First-principles data

Formula & Symmetry & expt. & Functional & Result \\
\hline
Mg2ZnAs2 & P3m1 & - & r²SCAN & D_calc 4.38 g/cm³; energy relative to competing phases 9 meV/atom; cohesive energy Ec 2.73 eV/atom \\
In2Nb3S6 & P-62m & - & r²SCAN & D_calc 4.56 g/cm³; energy relative to competing phases 87 meV/atom; cohesive energy Ec 4.83 eV/atom; DOS at the Fermi level 0.57 per eV per atom \\
Nb2InC MAX phase & - & density 8.3 g/cm³ (theoretical density from lattice parameters) & r²SCAN & D_calc 8.20 g/cm³; cohesive energy Ec 6.24 eV/atom; DOS at the Fermi level 0.425 per eV per atom \\
Li2BaTe2 & I4/mmm & - & r²SCAN & D_calc 4.70 g/cm³; energy relative to competing phases 39 meV/atom; cohesive energy Ec 3.47 eV/atom \\
InGaAlSb3 & Imm2 & - & r2SCAN+rVV10 & D_calc 5.21 g/cm³; energy relative to competing phases 13 meV/atom; cohesive energy Ec 3.17 eV/atom \\
Ag6SbF12 & R-3 & - & r²SCAN & D_calc 5.51 g/cm³; energy relative to competing phases 34 meV/atom; cohesive energy Ec 3.18 eV/atom; DOS at the Fermi level 0.35 per eV per atom \\
alpha-NaMnO2 & - & NaMnO2 (β, Pmmn): density 4.2 g/cm³ & r²SCAN & D_calc 4.26 g/cm³; energy relative to competing phases -66 meV/atom; cohesive energy Ec 4.57 eV/atom \\
La3SnS6 & Cmc21 & - & r2SCAN+rVV10 & D_calc 4.56 g/cm³; energy relative to competing phases 76 meV/atom; cohesive energy Ec 5.42 eV/atom; DOS at the Fermi level 0.13 per eV per atom \\